Calculated properties

ωB97M-V/SMD//B3LYP-D4 run on the first intermediate in the aqueous cleavage of the Si-O bond of SiF2-O in the ring SiF2O(SiH2O)3 (a cluster model of SiO2) by HF, 3 further explicit waters, etchant at 1 mol/L, associative path; at this point: adduct finished: Wiberg bond index of the Si–O bond to the leaving group = 0.65, q_IAO(central Si) = 2.00 e, leaving O atom charge (IAO) = -1.00 e
ωB97M-V/SMD//B3LYP-D4 run on the fifth intermediate in the aqueous cleavage of the Si-O bond of Si(OSiH3)F2-OSiH3 (a cluster model of SiO2) by acid hydrolysis with H3O⁺, 3 further explicit waters, etchant at 1 mol/L, associative path; at this point: adduct finished: Wiberg bond index of the Si–O bond to the leaving group = 0.39, q_IAO(central Si) = 1.99 e, leaving O atom charge (IAO) = -0.83 e
ωB97M-V/SMD//B3LYP-D4 run on fourth transition state in the aqueous cleavage of the Si-O bond of SiF3-OSi(OH)3 (a cluster model of SiO2) by H2SO4, 3 further explicit waters, etchant at 1 mol/L, its parts already together, associative path; at this point: Si-O breaks finished: Wiberg bond index of the Si–O bond to the leaving group = 0.03, q_IAO(central Si) = 2.04 e, leaving O atom charge (IAO) = -0.90 e
ωB97M-V/SMD//B3LYP-D4 run on second transition state in the aqueous cleavage of the Si-O bond of Si(OH)3-OAl(OH)2(H2O) (a cluster model of a silicate of Al) by HF2⁻, 3 further explicit waters, etchant at 1 mol/L, associative path; at this point: 3 H transfers finished: Wiberg bond index of the Si–O bond to the leaving group = 0.56, q_IAO(central Si) = 1.90 e, leaving O atom charge (IAO) = -1.05 e
ωB97M-V/SMD//B3LYP-D4 run on second intermediate in the aqueous cleavage of the Si-O bond of Si(OH)2-O in the ring Si(OH)2O(SiH2O) (a cluster model of strained SiO2) by acid hydrolysis with H3O⁺, 3 further explicit waters, etchant at 1 mol/L, associative path; at this point: adduct finished: Wiberg bond index of the Si–O bond to the leaving group = 0.67, q_IAO(central Si) = 1.89 e, leaving O atom charge (IAO) = -1.05 e
ωB97M-V/SMD//B3LYP-D4 run on first transition state in the aqueous cleavage of the Si-O bond of Si(OSiH3)(OH)2-OSiH3 (a cluster model of SiO2) by acid hydrolysis with H3O⁺, 3 further explicit waters, etchant at 1 mol/L, associative path; at this point: Si-O forms finished: Wiberg bond index of the Si–O bond to the leaving group = 0.65, q_IAO(central Si) = 1.91 e, leaving O atom charge (IAO) = -1.03 e, WBI(Si–O, forming) = 0.22
ωB97M-V/SMD//B3LYP-D4 run on intermediate in the aqueous cleavage of the Si-O bond of Si(OH)3-OSiH3 (a cluster model of SiO2) by water, no further explicit waters, etchant at 1 mol/L, associative path; at this point: adduct finished: Wiberg bond index of the Si–O bond to the leaving group = 0.59, q_IAO(central Si) = 1.90 e, leaving O atom charge (IAO) = -1.05 e
ωB97M-V/SMD//B3LYP-D4 run on the second intermediate in the aqueous cleavage of the Si-O bond of Si(OSiH3)F2-OSiH3 (a cluster model of SiO2) by water (helped by H2SO4), 3 further explicit waters, etchant at 1 mol/L, its parts already together, associative path; at this point: adduct finished: Wiberg bond index of the Si–O bond to the leaving group = 0.39, q_IAO(central Si) = 1.98 e, leaving O atom charge (IAO) = -0.83 e
ωB97M-V/SMD//B3LYP-D4 run on third transition state in the aqueous cleavage of the Si-O bond of Si(OH)3-OAl(OH)2(H2O) (a cluster model of a silicate of Al) by H3PO4, 3 further explicit waters, etchant at 1 mol/L, associative path; at this point: Si-O breaks and 2 H transfers finished: Wiberg bond index of the Si–O bond to the leaving group = 0.34, q_IAO(central Si) = 1.89 e, leaving O atom charge (IAO) = -0.87 e
ωB97M-V/SMD//B3LYP-D4 run on first transition state in the aqueous cleavage of the Si-O bond of Si(OH)-O at a bridgehead of the cage Si(OSiH2O)3SiH (a cluster model of SiO2) by OH⁻, 3 further explicit waters, etchant at 1 mol/L, associative path; at this point: Si-O forms and 2 H transfers finished: Wiberg bond index of the Si–O bond to the leaving group = 0.60, q_IAO(central Si) = 1.87 e, leaving O atom charge (IAO) = -1.02 e, WBI(Si–O, forming) = 0.26
ωB97M-V/SMD//B3LYP-D4 run on first intermediate in the aqueous cleavage of the Si-O bond of Si(OH)2F-OSi(OH)3 (a cluster model of SiO2) by water (helped by F⁻), 3 further explicit waters, etchant at 1 mol/L, associative path; at this point: adduct finished: Wiberg bond index of the Si–O bond to the leaving group = 0.68, q_IAO(central Si) = 1.93 e, leaving O atom charge (IAO) = -1.03 e
ωB97M-V/SMD//B3LYP-D4 run on first intermediate in the aqueous cleavage of the Si-O bond of SiF3-OSiH3 (a cluster model of SiO2) by water (helped by HF), 3 further explicit waters, etchant at 1 mol/L, associative path; at this point: adduct finished: Wiberg bond index of the Si–O bond to the leaving group = 0.67, q_IAO(central Si) = 2.03 e, leaving O atom charge (IAO) = -1.01 e
ωB97M-V/SMD//B3LYP-D4 run on second intermediate in the aqueous cleavage of the Si-O bond of SiF2-O in the ring SiF2O(SiH2O)3 (a cluster model of SiO2) by water, 3 further explicit waters, in pure water, associative path; at this point: adduct finished: Wiberg bond index of the Si–O bond to the leaving group = 0.68, q_IAO(central Si) = 1.95 e, leaving O atom charge (IAO) = -1.02 e
ωB97M-V/SMD//B3LYP-D4 run on the first transition state in the aqueous cleavage of the Si-O bond of Si(OH)3-OB(OH)3⁻ (a cluster model of borosilicate glass) by OH⁻, 3 further explicit waters, etchant at 1 mol/L, associative path; at this point: Si-O forms (remark: continuum solvation is poor at so high a charge) finished: Wiberg bond index of the Si–O bond to the leaving group = 0.74, q_IAO(central Si) = 1.88 e, leaving O atom charge (IAO) = -0.93 e, WBI(Si–O, forming) = 0.24
ωB97M-V/SMD//B3LYP-D4 run on fourth intermediate in the aqueous cleavage of the Si-O bond of SiF3-OAs(OH)2 (a cluster model of arsenic-doped oxide) by OH⁻, 3 further explicit waters, etchant at 1 mol/L, associative path; at this point: adduct finished: Wiberg bond index of the Si–O bond to the leaving group = 0.41, q_IAO(central Si) = 1.94 e, leaving O atom charge (IAO) = -0.78 e
ωB97M-V/SMD//B3LYP-D4 run on the first transition state in the aqueous cleavage of the Si-O bond of Si(OSiH3)2(SiH3)-OSiH3 (a cluster model of silicon's native oxide) by OH⁻, 3 further explicit waters, etchant at 1 mol/L, associative path; at this point: Si-O forms finished: Wiberg bond index of the Si–O bond to the leaving group = 0.72, q_IAO(central Si) = 1.50 e, leaving O atom charge (IAO) = -1.00 e, WBI(Si–O, forming) = 0.14